Simulation summary

- gaseous YOBr⁺, doublet, cation of: bromooxoyttrium: ωB97X-D3(BJ) harmonic vibrational wavenumber (mode 1 of 3, in increasing order) 84 cm⁻¹, harmonic vibrational wavenumber (mode 2 of 3, in increasing order) 329 cm⁻¹, harmonic vibrational wavenumber (mode 3 of 3, in increasing order) 633 cm⁻¹
- gaseous SiF3(NCO), name: trifluoro(isocyanato)silane: PBE0-D3(BJ)//ωB97X-D3(BJ) (remark: not checked against measurements) IE_v 12.35 eV, IE_ad 11.82 eV, adiabatic EA 0.30 eV, VDE of the anion 2.27 eV
- non-crystalline In–Ga–Zn oxide with [In]:[Ga]:[Zn] = 2:1:1, 18 Ga atoms, quenched structure 1, no defects: r²SCAN (remark: such values missed their lab check; a learned potential made the glass) average magnitude of the ⁷¹Ga quadrupole coupling constant C_Q over all Ga atoms 16.5 MHz, site-averaged magnitude of the ⁷¹Ga NMR quadrupolar coupling C_Q (11 sites with 4 O in the first coordination shell) 16.8 MHz, site-averaged magnitude of the ⁷¹Ga NMR quadrupolar coupling C_Q (6 sites with 5 O in the first coordination shell) 17.4 MHz
- amorphous SiO₂ with 4.1 OH/nm², reaction O-[C4H12NSi]* + Hf(OtBu)4 → O-Hf(OtBu)3* + [C4H12NSi]OtBu (Hf(OtBu)4 = tetrakis(tert-butoxo)hafnium) at a full inhibitor layer of bis(dimethylamino)dimethylsilane (bound by SiMe2(NMe2)2 + H* → SiC4H12N* + C2H7N; 2.1 per nm²), less one molecule per cell,, 1.45 nm² slab cell, gas phase at 10 Pa: transition-state theory on r2SCAN+rVV10 (remark: not checked against measurements; crowded by its periodic images; from a constrained structure, not a true saddle; one patch of a glass that a learned potential made; the reference layer relaxed to a lower form; the slab has a lower form; with estimated vibrations) log10 of the attempt frequency for reaction from the adsorbed state in s⁻¹ at 250 °C 11.6, log10(k/s⁻¹) from the adsorbed state at 250 °C -7.0
- gaseous LaCl2(NCO)⁻, doublet, anion of: dichloro(isocyanato)lanthanum: ωB97X-D3(BJ) centre-to-ligand La–Cl distance 2.671 angstrom, R_La–N 2.392 angstrom, ∠Cl–La–Cl 117 deg, smallest Cl–La–N bond angle 114 deg, largest Cl–La–N bond angle 115 deg
- amorphous HfO₂ with 6.7 F/nm², reaction Hf* + 4 F* + 4 SiH4(g) → Hf vacancy + HfH4(g) + 4 SiH3F(g) at a top Hf atom (originally bonded to 5 F and 1 O), 1.19 nm² slab cell: r2SCAN+rVV10 (remark: this method missed its lab check on which materials etch; one patch of a glass that a learned potential made; the surface is metastable, as it has a lower form) net reaction energy per atom removed 9.31 eV
- the reaction RuCp2* + O* → Ru(cyclo[CCHCHCHCH])(Cp)* + OH* on Ru(0001) precovered with 5.0 O per nm², 1.59 nm² cell: harmonic transition-state theory on optB88-vdW//rev-vdW-DF2 (remark: the same calculation in rev-vdW-DF2 missed its lab check on clean surfaces' barriers; only an estimate, as no saddle converged; may be too fast, as any rise to the separated fragments isn't counted) log10(k_f/s⁻¹) at 200 °C, per site at unit coverages 3.6, log10(k_f/s⁻¹) at 300 °C, per site at unit coverages 5.2, log10(k_f/s⁻¹) at 400 °C, per site at unit coverages 6.3
- amorphous InGaZnO4 of low density (4.75 g/cm³), O atom (bonded to 2 In and 1 Zn; 3.41 Å from the defect) at interstitial H (charge -1; as H on metal; nearest metals In at 1.8 Å, Ga at 2.7 Å, Zn at 2.8 Å, Ga at 3.1 Å and In at 3.3 Å): r²SCAN (remark: such values missed their lab check; a learned potential made the glass; usually not the lowest form at this charge) ¹⁷O C_Q 5.22 MHz, EFG tensor asymmetry 0.28
- Si(001)-(2×1):Cl, reaction Ge2H6(g) + Cl* → GeH3* + GeH3Cl(g) (exchange with a surface group; the two bonds swap partners) at a surface Ge atom next to Si, in-plane supercell area 2.36 nm²: transition-state theory on r2SCAN+rVV10 (remark: not checked against measurements; a lower path may exist) log₁₀ of the rate of crossing the barrier from the gas, per free site, in s⁻¹, at p = 1 Torr and T = 400 °C -13.3, log₁₀ of the rate of crossing the barrier from the gas, per free site, in s⁻¹, at p = 1 Torr and T = 600 °C -9.9, log₁₀ of the rate of crossing the barrier from the gas, per free site, in s⁻¹, at p = 1 Torr and T = 800 °C -7.7, log₁₀ of the rate of crossing the barrier from the gas, per free site, in s⁻¹, at p = 1 Torr and T = 1000 °C -6.2, base-10 logarithm of the rate constant (s⁻¹) at 400 °C, with the adsorbed state as the initial state -4.3
- non-crystalline In–Ga–Zn oxide with [In]:[Ga]:[Zn] = 4:2:3, O atom (bonded to 1 In, 1 Ga and 2 Zn; 2.77 Å from the defect) at an O vacancy holding one H (charge +1; as H on metal; the missing O was bonded to 1 In, 1 Ga and 2 Zn; nearest metals Zn at 1.9 Å, Zn at 2.0 Å, Ga at 2.9 Å, Ga at 3.0 Å and In at 3.7 Å): LAK on r2SCAN geometries (remark: such values missed their lab check; a learned potential made the glass; includes a lasting rearrangement of the glass) ¹⁷O C_Q 2.98 MHz
- the gas-phase dissociation BOF⁺ → BF⁺ + O: ωB97M-V//ωB97X-D3(BJ) (remark: not checked against measurements) dissociation energy (T = 0 K) 5.53 eV
- cyclo[CH₂CH₂CH₂CH₂CH₂CH₂]/RuAl(100) adsorption system (Al-terminated surface): optB88-vdW//rev-vdW-DF2 (remark: the same calculation in rev-vdW-DF2 missed its lab check on binding energies) free energy of adsorption with harmonic vibrational contributions at 200 °C and 10 Pa 0.55 eV, free energy of adsorption with harmonic vibrational contributions at 300 °C and 10 Pa 0.77 eV, free energy of adsorption with harmonic vibrational contributions at 400 °C and 10 Pa 0.98 eV
- gaseous PCl2(NCO)⁻, doublet, anion of: dichloro(isocyanato)phosphine: ωB97X-D3(BJ) shortest P–Cl bond length (central atom to ligand) 2.290 angstrom, longest P–Cl distance from the central atom to a ligand 2.455 angstrom, R_P–N 1.703 angstrom, ∠Cl–P–Cl 180 deg, smallest Cl–P–N bond angle 89 deg, largest Cl–P–N bond angle 90 deg
- O vacancy near the nitrided SiO₂/4H-SiC interface (polar faces), 0.6 Å into the amorphous SiO2 from interface 2, the C face, (000-1), of 4H-SiC against nitrided SiO2, at a site bonded to 1 C + 1 Si, Fermi level at the VBM of 4H-SiC, against O2 molecules: HISS (remark: one site in one model; not checked against measurements) ΔE_f, charge state 0 2.71 eV, ΔE_f, charge state -1 8.21 eV, ΔE_f, charge state -2 12.38 eV
- gas-phase ligand exchange between SiH(CH₃)₃ and SiH₂Cl₂ to form SiHCl(CH₃)₂ and SiH₂ClCH₃: transition-state theory with Eckart tunneling on r2SCAN-D4//ωB97X-D3(BJ) (remark: not checked against measurements) log10 k_HPL at 100 °C (k in cm³/molecule/s) -46.4, log10 k_HPL at 200 °C (k in cm³/molecule/s) -39.8, log10 k_HPL at 300 °C (k in cm³/molecule/s) -35.5, log10 k_HPL at 400 °C (k in cm³/molecule/s) -32.4
- fragmentation of Si(CH₃)₂(OC(CH₃)(CHC(CH₃)(O))) adsorbed on Ir(111) into the surface species Si(CH₃)₂ and 2,4-pentanedionate, acac: acetylacetonate: r2SCAN+rVV10//rev-vdW-DF2 (remark: not checked against measurements) energy change of the surface reaction, each species adsorbed on its own 0.22 eV
- the gas-phase reaction ZnMe(NEtMe) → Zn(NEtMe) + Me: ωB97M-V//PBE0-D3(BJ) (remark: this method missed its lab check) bond dissociation enthalpy at 298 K 322.5 kJ/mol, ΔG (298 K, 1 bar) 277 kJ/mol, ΔG (500 K, 1 bar) 245 kJ/mol, ΔG (700 K, 1 bar) 212 kJ/mol
- aqueous conversion of [Ti(C3H2O4)(OH)3(H2O)]⁻ (distorted octahedral, singlet, ligand bound by 2 carboxyl O) to [TiO(C3H2O4)(OH)(H2O)]⁻ (square pyramidal, singlet, ligand bound by 2 carboxyl O), balanced by liquid water; ligand, in any protonation state: malonate: ωB97M-V/SMD//B3LYP-D4 with no outer waters (remark: not checked against measurements) ΔG⦵ at 25 °C 3.1 kJ/mol
- N₂ on Al-terminated Al₃Ti(110): detailed balance with unit sticking on rev-vdW-DF2 (remark: this method missed its lab check on binding energies) log10 of the desorption rate constant in s⁻¹ at 200 °C 9.2, log10 of the desorption rate constant in s⁻¹ at 300 °C 10.5, log10 of the desorption rate constant in s⁻¹ at 400 °C 11.4
- (001)-(2×1) surface of Si, clean away from the reaction site, reaction SbH* → Sb* + H* (decomposition of an adsorbed fragment; the group's H moves to a surface Si atom that is two bonds from its site) bridging the two atoms of one dimer (Si and Si), in-plane supercell area 2.36 nm²: transition-state theory on rev-vdW-DF2//r2SCAN+rVV10 (remark: r2SCAN+rVV10 missed its lab check on barriers) base-10 logarithm of the barrier-crossing rate constant in s⁻¹ at 400 °C 10.3, base-10 logarithm of the barrier-crossing rate constant in s⁻¹ at 600 °C 10.9, base-10 logarithm of the barrier-crossing rate constant in s⁻¹ at 800 °C 11.2, base-10 logarithm of the barrier-crossing rate constant in s⁻¹ at 1000 °C 11.5
- gas-phase reaction Ge(NEt2)2 → Ge(NHEt)(NEt2) + C2H4: r2SCAN-D4//PBE0-D3(BJ) (remark: not checked against measurements) ΔH‡_298K for a single step 254.6 kJ/mol
- monoclinic Ga₂O₃, Ga monovacancy, charge +1, spin 1, on the Ga site with 4 O at a mean 1.84 Å, about C1 symmetry, nucleus: Ga with 6 O at 1.91 to 2.08 Å, 1.99 Å from the atom with the most spin: HSE06 (remark: a lower, rearranged state exists; the state is in doubt; the isotropic part lacks core polarization) ⁶⁹Ga isotropic hyperfine coupling -39.3 MHz, Ga-69 dipolar hyperfine constant A_dip (A∥ = A_iso + 2A_dip) -0.40 MHz
- hexagonal GaN, Si substituting for N, charge 0, Cs but nearly C3v symmetry, local vibrational mode: the 2nd highest of 3, in a phonon gap: RPBE at r2SCAN's lattice (remark: its lab check passed, but had no case like this) ν_harm 443 cm⁻¹
- reaction ScCl* → Sc* + Cl* on Al/Sc-terminated Al3Sc(111) precovered with 13.8 Al per nm², slab cell with a surface area of 1.16 nm²: rev-vdW-DF2 Sc–Cl distance in the transition state, breaking bond 5.22 angstrom, imaginary frequency of the transition state (magnitude, rigid slab) 22 cm⁻¹, net Bader charge of the adsorbate at the transition state 0.14 e, ZPE difference between transition state and initial state -0.01 eV
- β-ZrF4(100), reaction Zr* + 4 F* + 2 HCOOH(g) → Zr vacancy + ZrF2(HCOO)2(g) + 2 HF(g) at a top Zr atom (originally bonded to 6 F), 1.54 nm² cell: r2SCAN+rVV10 (remark: this method missed its lab check on which materials etch) net reaction energy per atom removed 3.83 eV
- antipolar orthorhombic (Pbca) ZrO2 with Gd on 6.25% of the cation sites, Ti on 3.12% of the cation sites and compensating vacancies on 1.56% of the O sites, stress-free, one quasi-random Zr29Gd2TiO63 cell: r2SCAN+rVV10 (remark: not checked against measurements) energy referenced to the polar Pca21 structure -12.7 meV per formula unit
- zinc-blende GaP (F-43m), W on Ga's site, charge +1, 2 unpaired electrons, no free-carrier scattering, 1e20 defects/cm³: r2SCAN + T-matrix and Boltzmann transport (remark: this method missed its lab check on dopants that give free carriers; leaves out scattering by the defect's spin or reorientation) lattice thermal conductivity at room temperature with defect scattering from the mass difference only 36.9 W/(m K)
- H-adatom-decorated Ti_Mo in isolated 1L 2H-MoS₂: rev-vdW-DF2 (remark: the same atoms are lower as another defect; not checked against measurements) pair binding energy (neutral defects, energy cost of separating the pair) 1.48 eV
- W(NH₃) → W + NH₃ (gas phase): r2SCAN-D4//ωB97X-D3(BJ) (remark: not checked against measurements; a ground state's spin is unsure) dissociation energy at 0 K 0.62 eV
- gas-phase dissociative ionization e⁻ + 4-NCC6H4NH2 → C7H5N2 (SMILES N#Cc1ccc([NH])cc1) + H⁺ + 2 e⁻, parent molecule: 4-aminobenzonitrile: B2GP-PLYP-D3(BJ)//ωB97X-D3(BJ) (remark: this method's mean absolute error is over its lab check's limit; spin-contaminated) minimum energy thermochemically required for the reaction at 0 K 17.70 eV
- the reaction CH2NH* → CH2* + NH* on Mo(111): rev-vdW-DF2 C–N distance in the transition state, breaking bond 1.99 angstrom, imaginary frequency of the transition state (magnitude, rigid slab) 465 cm⁻¹, net Bader charge of the adsorbate at the transition state -1.25 e, ZPE difference between transition state and initial state -0.12 eV
- gas-phase dissociative ionization e⁻ + Mo(NtBu)2(NH2) → Mo(NtBu)(NH2)⁺ + NtBu + 2 e⁻: B2GP-PLYP-D3(BJ)//ωB97X-D3(BJ) (remark: not checked against measurements; spin-contaminated) minimum energy thermochemically required for the reaction at 0 K 11.78 eV